1. MgSb2Te2Se2 (R-3m), temperature: 600, bands: hse06, carriers: electrons, doping: 19: AMSET without the carriers' screening of phonons (r²SCAN's bands fitted to HSE06's, with spin-orbit coupling) AMSET-calculated electron mobility μe at 600 K 104 cm²/(V s), electron drift mobility along the second-best axis at T = 600 K from AMSET 140 cm²/(V s), polar optical phonon (POP) fraction of intrinsic electron scattering at 600 K 96 %, Fröhlich scattering rate for electrons in the pristine material at 600 K 84.5 per ps, μe (n = 10¹⁹ cm⁻³, 600 K, AMSET) 84 cm²/(V s), AMSET n-type conductivity at 600 K for n = 10¹⁹ cm⁻³ 135 S/cm
2. In4S3 (Pnnm, #58), temperature: 600, bands: hse06, carriers: electrons, doping: 19: AMSET without the carriers' screening of phonons (r²SCAN's bands fitted to HSE06's, with spin-orbit coupling) AMSET-calculated electron mobility μe at 600 K 49 cm²/(V s), electron drift mobility along the second-best axis at T = 600 K from AMSET 48 cm²/(V s), polar optical phonon (POP) fraction of intrinsic electron scattering at 600 K 98 %, Fröhlich scattering rate for electrons in the pristine material at 600 K 140.5 per ps, μe (n = 10¹⁹ cm⁻³, 600 K, AMSET) 47 cm²/(V s), AMSET n-type conductivity at 600 K for n = 10¹⁹ cm⁻³ 76 S/cm
3. marcasite-type RuTe2 (Pnnm, #58), temperature: 600, bands: hse06, carriers: electrons, doping: 19: AMSET without the carriers' screening of phonons (r²SCAN's bands fitted to HSE06's, with spin-orbit coupling) AMSET-calculated electron mobility μe at 600 K 31 cm²/(V s), electron drift mobility along the second-best axis at T = 600 K from AMSET 32 cm²/(V s), polar optical phonon (POP) fraction of intrinsic electron scattering at 600 K 88 %, Fröhlich scattering rate for electrons in the pristine material at 600 K 57.1 per ps, μe (n = 10¹⁹ cm⁻³, 600 K, AMSET) 26 cm²/(V s), AMSET n-type conductivity at 600 K for n = 10¹⁹ cm⁻³ 42 S/cm
4. AcCoC2 (P41), temperature: 600, bands: hse06, carriers: electrons, doping: 19: AMSET without the carriers' screening of phonons (r²SCAN's bands fitted to HSE06's, with spin-orbit coupling) AMSET-calculated electron mobility μe at 600 K 29 cm²/(V s), electron drift mobility along the second-best axis at T = 600 K from AMSET 31 cm²/(V s), polar optical phonon (POP) fraction of intrinsic electron scattering at 600 K 99 %, Fröhlich scattering rate for electrons in the pristine material at 600 K 56.1 per ps, μe (n = 10¹⁹ cm⁻³, 600 K, AMSET) 27 cm²/(V s), AMSET n-type conductivity at 600 K for n = 10¹⁹ cm⁻³ 44 S/cm
5. Ag2Al2Te3S (C2): AMSET without the carriers' screening of phonons (r²SCAN's bands fitted to HSE06's, with spin-orbit coupling) AMSET-calculated electron mobility μe at 600 K 132 cm²/(V s), n-type PF_max at 600 K calculated with AMSET 5.7 μW/(cm K²), thermoelectric power from AMSET for 10¹⁹ electrons/cm³ at 600 K -190 uV/K, peak n-type ZT at 600 K with an assumed lattice thermal conductivity 0.28, electron drift mobility along the second-best axis at T = 600 K from AMSET 129 cm²/(V s), Fröhlich scattering rate for electrons in the pristine material at 600 K 59.8 per ps
6. ZnRh2Se4 (Fd-3m), temperature: 600, bands: hse06, carriers: electrons, doping: 19: AMSET without the carriers' screening of phonons (r²SCAN's bands fitted to HSE06's, with spin-orbit coupling) AMSET-calculated electron mobility μe at 600 K 260 cm²/(V s), electron drift mobility along the second-best axis at T = 600 K from AMSET 260 cm²/(V s), polar optical phonon (POP) fraction of intrinsic electron scattering at 600 K 86 %, Fröhlich scattering rate for electrons in the pristine material at 600 K 12.3 per ps, μe (n = 10¹⁹ cm⁻³, 600 K, AMSET) 158 cm²/(V s), AMSET n-type conductivity at 600 K for n = 10¹⁹ cm⁻³ 253 S/cm
7. orthorhombic perovskite HfBaS3, temperature: 600, bands: hse06, carriers: electrons, doping: 19: AMSET without the carriers' screening of phonons (r²SCAN's bands fitted to HSE06's, with spin-orbit coupling) AMSET-calculated electron mobility μe at 600 K 14 cm²/(V s), electron drift mobility along the second-best axis at T = 600 K from AMSET 13 cm²/(V s), polar optical phonon (POP) fraction of intrinsic electron scattering at 600 K 99 %, Fröhlich scattering rate for electrons in the pristine material at 600 K 286.3 per ps, μe (n = 10¹⁹ cm⁻³, 600 K, AMSET) 14 cm²/(V s), AMSET n-type conductivity at 600 K for n = 10¹⁹ cm⁻³ 22 S/cm
8. BiSbTe2Se2 (Cm), temperature: 600, bands: hse06, carriers: electrons, doping: 19: AMSET without the carriers' screening of phonons (r²SCAN's bands fitted to HSE06's, with spin-orbit coupling) AMSET-calculated electron mobility μe at 600 K 47 cm²/(V s), electron drift mobility along the second-best axis at T = 600 K from AMSET 45 cm²/(V s), polar optical phonon (POP) fraction of intrinsic electron scattering at 600 K 90 %, Fröhlich scattering rate for electrons in the pristine material at 600 K 109.3 per ps, μe (n = 10¹⁹ cm⁻³, 600 K, AMSET) 42 cm²/(V s), AMSET n-type conductivity at 600 K for n = 10¹⁹ cm⁻³ 68 S/cm
9. ScCuPbTe3 (Cmcm, #63), temperature: 600, bands: hse06, carriers: electrons, doping: 19: AMSET without the carriers' screening of phonons (r²SCAN's bands fitted to HSE06's, with spin-orbit coupling) AMSET-calculated electron mobility μe at 600 K 14 cm²/(V s), electron drift mobility along the second-best axis at T = 600 K from AMSET 16 cm²/(V s), polar optical phonon (POP) fraction of intrinsic electron scattering at 600 K 98 %, Fröhlich scattering rate for electrons in the pristine material at 600 K 222.1 per ps, μe (n = 10¹⁹ cm⁻³, 600 K, AMSET) 14 cm²/(V s), AMSET n-type conductivity at 600 K for n = 10¹⁹ cm⁻³ 25 S/cm
10. SnCu2BaTe4 (P3121, #152), temperature: 600, bands: hse06, carriers: electrons, doping: 19: AMSET without the carriers' screening of phonons (r²SCAN's bands fitted to HSE06's, with spin-orbit coupling) AMSET-calculated electron mobility μe at 600 K 20 cm²/(V s), electron drift mobility along the second-best axis at T = 600 K from AMSET 23 cm²/(V s), polar optical phonon (POP) fraction of intrinsic electron scattering at 600 K 96 %, Fröhlich scattering rate for electrons in the pristine material at 600 K 84.6 per ps, μe (n = 10¹⁹ cm⁻³, 600 K, AMSET) 17 cm²/(V s), AMSET n-type conductivity at 600 K for n = 10¹⁹ cm⁻³ 28 S/cm
11. CuHg2AlTe4 (I-42m), temperature: 600, bands: hse06, carriers: electrons, doping: 19: AMSET without the carriers' screening of phonons (r²SCAN's bands fitted to HSE06's, with spin-orbit coupling) AMSET-calculated electron mobility μe at 600 K 332 cm²/(V s), electron drift mobility along the second-best axis at T = 600 K from AMSET 353 cm²/(V s), polar optical phonon (POP) fraction of intrinsic electron scattering at 600 K 96 %, Fröhlich scattering rate for electrons in the pristine material at 600 K 53.4 per ps, μe (n = 10¹⁹ cm⁻³, 600 K, AMSET) 226 cm²/(V s), AMSET n-type conductivity at 600 K for n = 10¹⁹ cm⁻³ 363 S/cm
12. PtPbSe3 (Pnma, #62), temperature: 600, bands: hse06, carriers: electrons, doping: 19: AMSET without the carriers' screening of phonons (r²SCAN's bands fitted to HSE06's, with spin-orbit coupling) AMSET-calculated electron mobility μe at 600 K 41 cm²/(V s), electron drift mobility along the second-best axis at T = 600 K from AMSET 31 cm²/(V s), polar optical phonon (POP) fraction of intrinsic electron scattering at 600 K 96 %, Fröhlich scattering rate for electrons in the pristine material at 600 K 90.5 per ps, μe (n = 10¹⁹ cm⁻³, 600 K, AMSET) 39 cm²/(V s), AMSET n-type conductivity at 600 K for n = 10¹⁹ cm⁻³ 64 S/cm
13. BiCuS2 (Pnma), temperature: 600, bands: hse06, carriers: electrons, doping: 19: AMSET without the carriers' screening of phonons (r²SCAN's bands fitted to HSE06's, with spin-orbit coupling) AMSET-calculated electron mobility μe at 600 K 10 cm²/(V s), electron drift mobility along the second-best axis at T = 600 K from AMSET 7 cm²/(V s), polar optical phonon (POP) fraction of intrinsic electron scattering at 600 K 91 %, Fröhlich scattering rate for electrons in the pristine material at 600 K 167.3 per ps, μe (n = 10¹⁹ cm⁻³, 600 K, AMSET) 10 cm²/(V s), AMSET n-type conductivity at 600 K for n = 10¹⁹ cm⁻³ 15 S/cm
14. AcAs (Fm-3m), temperature: 600, bands: hse06, carriers: electrons, doping: 19: AMSET without the carriers' screening of phonons (r²SCAN's bands fitted to HSE06's, with spin-orbit coupling) AMSET-calculated electron mobility μe at 600 K 83 cm²/(V s), electron drift mobility along the second-best axis at T = 600 K from AMSET 83 cm²/(V s), polar optical phonon (POP) fraction of intrinsic electron scattering at 600 K 97 %, Fröhlich scattering rate for electrons in the pristine material at 600 K 106.4 per ps, μe (n = 10¹⁹ cm⁻³, 600 K, AMSET) 78 cm²/(V s), AMSET n-type conductivity at 600 K for n = 10¹⁹ cm⁻³ 135 S/cm
15. Th3P4 (I-43d, #220), temperature: 600, bands: hse06, carriers: electrons, doping: 19: AMSET without the carriers' screening of phonons (r²SCAN's bands fitted to HSE06's, with spin-orbit coupling) AMSET-calculated electron mobility μe at 600 K 108 cm²/(V s), electron drift mobility along the second-best axis at T = 600 K from AMSET 108 cm²/(V s), polar optical phonon (POP) fraction of intrinsic electron scattering at 600 K 97 %, Fröhlich scattering rate for electrons in the pristine material at 600 K 47.9 per ps, μe (n = 10¹⁹ cm⁻³, 600 K, AMSET) 96 cm²/(V s), AMSET n-type conductivity at 600 K for n = 10¹⁹ cm⁻³ 155 S/cm
16. Cu2Ga2Se3S (C2): AMSET without the carriers' screening of phonons (r²SCAN's bands fitted to HSE06's, with spin-orbit coupling) AMSET-calculated electron mobility μe at 600 K 287 cm²/(V s), thermoelectric power from AMSET for 10¹⁹ electrons/cm³ at 600 K -158 uV/K, electron drift mobility along the second-best axis at T = 600 K from AMSET 287 cm²/(V s), Fröhlich scattering rate for electrons in the pristine material at 600 K 36.1 per ps, polar optical phonon (POP) fraction of intrinsic electron scattering at 600 K 94 %, AMSET n-type conductivity at 600 K for n = 10¹⁹ cm⁻³ 299 S/cm
17. BaAgScTe3 (Pnma), temperature: 600, bands: hse06, carriers: electrons, doping: 19: AMSET without the carriers' screening of phonons (r²SCAN's bands fitted to HSE06's, with spin-orbit coupling) AMSET-calculated electron mobility μe at 600 K 10 cm²/(V s), electron drift mobility along the second-best axis at T = 600 K from AMSET 7 cm²/(V s), polar optical phonon (POP) fraction of intrinsic electron scattering at 600 K 99 %, Fröhlich scattering rate for electrons in the pristine material at 600 K 248.4 per ps, μe (n = 10¹⁹ cm⁻³, 600 K, AMSET) 10 cm²/(V s), AMSET n-type conductivity at 600 K for n = 10¹⁹ cm⁻³ 15 S/cm
18. NiCdAg2O4 (P2/c, #13), temperature: 600, bands: hse06, carriers: electrons, doping: 19: AMSET without the carriers' screening of phonons (r²SCAN's bands fitted to HSE06's, with spin-orbit coupling) AMSET-calculated electron mobility μe at 600 K 33 cm²/(V s), electron drift mobility along the second-best axis at T = 600 K from AMSET 31 cm²/(V s), polar optical phonon (POP) fraction of intrinsic electron scattering at 600 K 94 %, Fröhlich scattering rate for electrons in the pristine material at 600 K 60.5 per ps, μe (n = 10¹⁹ cm⁻³, 600 K, AMSET) 26 cm²/(V s), AMSET n-type conductivity at 600 K for n = 10¹⁹ cm⁻³ 42 S/cm
19. IrRhS3 (Pca21, #29), temperature: 600, bands: hse06, carriers: electrons, doping: 19: AMSET without the carriers' screening of phonons (r²SCAN's bands fitted to HSE06's, with spin-orbit coupling) AMSET-calculated electron mobility μe at 600 K 50 cm²/(V s), electron drift mobility along the second-best axis at T = 600 K from AMSET 59 cm²/(V s), polar optical phonon (POP) fraction of intrinsic electron scattering at 600 K 72 %, Fröhlich scattering rate for electrons in the pristine material at 600 K 18.8 per ps, μe (n = 10¹⁹ cm⁻³, 600 K, AMSET) 32 cm²/(V s), AMSET n-type conductivity at 600 K for n = 10¹⁹ cm⁻³ 51 S/cm
20. SrPb4Se5 (I4/m), temperature: 600, bands: hse06, carriers: electrons, doping: 19: AMSET without the carriers' screening of phonons (r²SCAN's bands fitted to HSE06's, with spin-orbit coupling) AMSET-calculated electron mobility μe at 600 K 39 cm²/(V s), electron drift mobility along the second-best axis at T = 600 K from AMSET 27 cm²/(V s), polar optical phonon (POP) fraction of intrinsic electron scattering at 600 K 97 %, Fröhlich scattering rate for electrons in the pristine material at 600 K 171.0 per ps, μe (n = 10¹⁹ cm⁻³, 600 K, AMSET) 38 cm²/(V s), AMSET n-type conductivity at 600 K for n = 10¹⁹ cm⁻³ 61 S/cm
21. KSnSb (P63mc), temperature: 600, carriers: electrons, doping: 19: AMSET, without screening, in r²SCAN with spin-orbit coupling AMSET-calculated electron mobility μe at 600 K 98 cm²/(V s), thermoelectric power from AMSET for 10¹⁹ electrons/cm³ at 600 K -387 uV/K, n-type PF_max at 600 K calculated with AMSET 43.8 μW/(cm K²)
22. Ga2In2Tl2Te9 (P-4, #81), temperature: 600, bands: hse06, carriers: electrons, doping: 19: AMSET without the carriers' screening of phonons (r²SCAN's bands fitted to HSE06's, with spin-orbit coupling) AMSET-calculated electron mobility μe at 600 K 51 cm²/(V s), electron drift mobility along the second-best axis at T = 600 K from AMSET 46 cm²/(V s), polar optical phonon (POP) fraction of intrinsic electron scattering at 600 K 98 %, Fröhlich scattering rate for electrons in the pristine material at 600 K 123.5 per ps, μe (n = 10¹⁹ cm⁻³, 600 K, AMSET) 46 cm²/(V s), AMSET n-type conductivity at 600 K for n = 10¹⁹ cm⁻³ 74 S/cm
23. KPbLaSn2Te5 (R3m), temperature: 600, bands: hse06, carriers: electrons, doping: 19: AMSET without the carriers' screening of phonons (r²SCAN's bands fitted to HSE06's, with spin-orbit coupling) AMSET-calculated electron mobility μe at 600 K 19 cm²/(V s), electron drift mobility along the second-best axis at T = 600 K from AMSET 28 cm²/(V s), polar optical phonon (POP) fraction of intrinsic electron scattering at 600 K 93 %, Fröhlich scattering rate for electrons in the pristine material at 600 K 176.1 per ps, μe (n = 10¹⁹ cm⁻³, 600 K, AMSET) 18 cm²/(V s), AMSET n-type conductivity at 600 K for n = 10¹⁹ cm⁻³ 29 S/cm
24. InScSe2 (R-3m, #166), temperature: 600, bands: hse06, carriers: electrons, doping: 19: AMSET without the carriers' screening of phonons (r²SCAN's bands fitted to HSE06's, with spin-orbit coupling) AMSET-calculated electron mobility μe at 600 K 9 cm²/(V s), electron drift mobility along the second-best axis at T = 600 K from AMSET 9 cm²/(V s), polar optical phonon (POP) fraction of intrinsic electron scattering at 600 K 96 %, Fröhlich scattering rate for electrons in the pristine material at 600 K 253.4 per ps, μe (n = 10¹⁹ cm⁻³, 600 K, AMSET) 9 cm²/(V s), AMSET n-type conductivity at 600 K for n = 10¹⁹ cm⁻³ 15 S/cm